{"formula": "PdCrSbO6", "sg": "P42nm", "xc": "r²SCAN+U and PBEsol+U", "largest squared electromechanical coupling factor for thickness-shear vibration [%]": 0.0, "maximum effective transverse piezoelectric coefficient e_31,f [C m⁻²]": 0.06, "(e_31,f²/ε)_max [GPa]": 0.03}
{"formula": "Ca2LaTaO6", "sg": "Pc", "xc": "r2SCAN", "largest squared electromechanical coupling factor for thickness-shear vibration [%]": 1.6, "maximum effective transverse piezoelectric coefficient e_31,f [C m⁻²]": 1.08, "(e_31,f²/ε)_max [GPa]": 3.6}
{"formula": "ZnInAlS4", "sg": "I-4", "xc": "r2SCAN", "largest squared electromechanical coupling factor for thickness-shear vibration [%]": 2.4, "maximum effective transverse piezoelectric coefficient e_31,f [C m⁻²]": 0.26, "(e_31,f²/ε)_max [GPa]": 0.95}
{"formula": "CaAl2SiO6", "sg": "Cc", "xc": "r2SCAN", "largest squared electromechanical coupling factor for thickness-shear vibration [%]": 1.0, "maximum effective transverse piezoelectric coefficient e_31,f [C m⁻²]": 0.33, "(e_31,f²/ε)_max [GPa]": 1.4}
{"formula": "Zn2SeS", "sg": "R3m", "xc": "r2SCAN", "largest squared electromechanical coupling factor for thickness-shear vibration [%]": 0.1, "maximum effective transverse piezoelectric coefficient e_31,f [C m⁻²]": 0.06, "(e_31,f²/ε)_max [GPa]": 0}
{"formula": "ZnGa2Te3Se", "sg": "P1", "xc": "r²SCAN+rVV10 and r²SCAN", "largest squared electromechanical coupling factor for thickness-shear vibration [%]": 0.2, "maximum effective transverse piezoelectric coefficient e_31,f [C m⁻²]": 0.09, "(e_31,f²/ε)_max [GPa]": 0.07}
{"formula": "ordered Cd0.5Zn0.5Te", "sg": "Cm", "xc": "r²SCAN+rVV10 and r²SCAN", "largest squared electromechanical coupling factor for thickness-shear vibration [%]": 0.2, "maximum effective transverse piezoelectric coefficient e_31,f [C m⁻²]": 0.08, "(e_31,f²/ε)_max [GPa]": 0.1}
{"formula": "CsIO3", "sg": "R3m", "xc": "r2SCAN", "largest squared electromechanical coupling factor for thickness-shear vibration [%]": 22.7, "maximum effective transverse piezoelectric coefficient e_31,f [C m⁻²]": 0.39, "(e_31,f²/ε)_max [GPa]": 2.0}
{"formula": "BaBi2Ga2O7", "sg": "C2", "xc": "r2SCAN", "largest squared electromechanical coupling factor for thickness-shear vibration [%]": 4.3, "maximum effective transverse piezoelectric coefficient e_31,f [C m⁻²]": 0.58, "(e_31,f²/ε)_max [GPa]": 3.6}
{"formula": "CuAl5Se8", "sg": "C2", "xc": "r2SCAN", "largest squared electromechanical coupling factor for thickness-shear vibration [%]": 0.2, "maximum effective transverse piezoelectric coefficient e_31,f [C m⁻²]": 0.10, "(e_31,f²/ε)_max [GPa]": 0.12}
{"formula": "ZnGeAsP", "sg": "Cc", "xc": "r2SCAN", "largest squared electromechanical coupling factor for thickness-shear vibration [%]": 0.2, "maximum effective transverse piezoelectric coefficient e_31,f [C m⁻²]": 0.15, "(e_31,f²/ε)_max [GPa]": 0.2}
{"formula": "Ba4Ta2WO12", "sg": "R3m", "xc": "r2SCAN", "largest squared electromechanical coupling factor for thickness-shear vibration [%]": 0.4, "maximum effective transverse piezoelectric coefficient e_31,f [C m⁻²]": 0.34, "(e_31,f²/ε)_max [GPa]": 0.22}
{"formula": "3R-ZIS", "xc": "r²SCAN+rVV10 and r²SCAN", "largest squared electromechanical coupling factor for thickness-shear vibration [%]": 5.1, "maximum effective transverse piezoelectric coefficient e_31,f [C m⁻²]": 0.22, "(e_31,f²/ε)_max [GPa]": 0.46}
{"formula": "CaLaAsS", "sg": "R3m", "xc": "r²SCAN+rVV10 and r²SCAN", "largest squared electromechanical coupling factor for thickness-shear vibration [%]": 0.1, "maximum effective transverse piezoelectric coefficient e_31,f [C m⁻²]": 0.16, "(e_31,f²/ε)_max [GPa]": 0.16}
{"formula": "ZrVSi2O7", "sg": "C2", "xc": "r²SCAN+U and HSE06", "largest squared electromechanical coupling factor for thickness-shear vibration [%]": 1.0, "maximum effective transverse piezoelectric coefficient e_31,f [C m⁻²]": 0.44, "(e_31,f²/ε)_max [GPa]": 2.5}
{"formula": "ZnInGaSe4", "sg": "I-4", "xc": "r²SCAN+rVV10 and r²SCAN", "largest squared electromechanical coupling factor for thickness-shear vibration [%]": 0.9, "maximum effective transverse piezoelectric coefficient e_31,f [C m⁻²]": 0.17, "(e_31,f²/ε)_max [GPa]": 0.31}
{"formula": "BaSnN2", "sg": "I-42d", "xc": "r2SCAN", "largest squared electromechanical coupling factor for thickness-shear vibration [%]": 19.5, "maximum effective transverse piezoelectric coefficient e_31,f [C m⁻²]": 2.11, "(e_31,f²/ε)_max [GPa]": 24.7}
{"formula": "ε-vanadyl phosphate", "sg": "Cc", "xc": "r2SCAN", "largest squared electromechanical coupling factor for thickness-shear vibration [%]": 13.7, "maximum effective transverse piezoelectric coefficient e_31,f [C m⁻²]": 0.83, "(e_31,f²/ε)_max [GPa]": 6.7}
{"formula": "CuRuF5", "sg": "Imm2", "xc": "PBEsol+U", "largest squared electromechanical coupling factor for thickness-shear vibration [%]": 0.0, "maximum effective transverse piezoelectric coefficient e_31,f [C m⁻²]": 0.00, "(e_31,f²/ε)_max [GPa]": 0}
{"formula": "SnNbMoO6", "sg": "P42nm", "xc": "r²SCAN+U and HSE06", "largest squared electromechanical coupling factor for thickness-shear vibration [%]": 1.6, "maximum effective transverse piezoelectric coefficient e_31,f [C m⁻²]": 0.61, "(e_31,f²/ε)_max [GPa]": 2.2}
{"formula": "Ba2Cu2SeSF2", "sg": "P4mm", "xc": "r2SCAN", "largest squared electromechanical coupling factor for thickness-shear vibration [%]": 0.1, "maximum effective transverse piezoelectric coefficient e_31,f [C m⁻²]": 0.05, "(e_31,f²/ε)_max [GPa]": 0.02}
{"formula": "EuHgSnS4", "sg": "Ama2", "xc": "PBEsol+U", "largest squared electromechanical coupling factor for thickness-shear vibration [%]": 1.4, "maximum effective transverse piezoelectric coefficient e_31,f [C m⁻²]": 0.34, "(e_31,f²/ε)_max [GPa]": 0.92}
{"formula": "Be2Sn2As3P", "sg": "C2", "xc": "r2SCAN", "largest squared electromechanical coupling factor for thickness-shear vibration [%]": 0.1, "maximum effective transverse piezoelectric coefficient e_31,f [C m⁻²]": 0.10, "(e_31,f²/ε)_max [GPa]": 0.1}
{"formula": "Ba3B6O11(OH)2", "sg": "Pc", "xc": "r2SCAN", "largest squared electromechanical coupling factor for thickness-shear vibration [%]": 1.5, "maximum effective transverse piezoelectric coefficient e_31,f [C m⁻²]": 0.23, "(e_31,f²/ε)_max [GPa]": 0.59}
{"formula": "ordered CdTe0.25Se0.75", "sg": "R3m", "xc": "r²SCAN+rVV10 and r²SCAN", "largest squared electromechanical coupling factor for thickness-shear vibration [%]": 1.6, "maximum effective transverse piezoelectric coefficient e_31,f [C m⁻²]": 0.20, "(e_31,f²/ε)_max [GPa]": 0.4}
{"formula": "Sr2B2S5", "sg": "P1", "xc": "r²SCAN+rVV10 and r²SCAN", "largest squared electromechanical coupling factor for thickness-shear vibration [%]": 3.2, "maximum effective transverse piezoelectric coefficient e_31,f [C m⁻²]": 0.23, "(e_31,f²/ε)_max [GPa]": 0.78}
{"formula": "V3O5F", "sg": "Pmn21", "xc": "r²SCAN+U and HSE06", "largest squared electromechanical coupling factor for thickness-shear vibration [%]": 6.2, "maximum effective transverse piezoelectric coefficient e_31,f [C m⁻²]": 0.87, "(e_31,f²/ε)_max [GPa]": 3.7}
{"formula": "iodosyl trifluoride (IOF3)", "sg": "P212121", "xc": "r²SCAN+rVV10 and r²SCAN", "largest squared electromechanical coupling factor for thickness-shear vibration [%]": 4.0, "maximum effective transverse piezoelectric coefficient e_31,f [C m⁻²]": 0.31, "(e_31,f²/ε)_max [GPa]": 1.0}
{"formula": "CsCd(NO2)3", "sg": "R3", "xc": "r2SCAN", "largest squared electromechanical coupling factor for thickness-shear vibration [%]": 1.0, "maximum effective transverse piezoelectric coefficient e_31,f [C m⁻²]": 0.14, "(e_31,f²/ε)_max [GPa]": 0.33}
{"formula": "Ag3Sn2Ge3P6", "sg": "I-43m", "xc": "r2SCAN", "largest squared electromechanical coupling factor for thickness-shear vibration [%]": 0.0, "maximum effective transverse piezoelectric coefficient e_31,f [C m⁻²]": 0.00, "(e_31,f²/ε)_max [GPa]": 0}
{"formula": "CaSc2HfO6", "sg": "R3", "xc": "r2SCAN", "largest squared electromechanical coupling factor for thickness-shear vibration [%]": 1.1, "maximum effective transverse piezoelectric coefficient e_31,f [C m⁻²]": 0.45, "(e_31,f²/ε)_max [GPa]": 1.4}
{"formula": "ordered Zr0.5Ti0.5O2", "sg": "P21212", "xc": "r2SCAN", "largest squared electromechanical coupling factor for thickness-shear vibration [%]": 0.2, "maximum effective transverse piezoelectric coefficient e_31,f [C m⁻²]": 0.65, "(e_31,f²/ε)_max [GPa]": 1.8}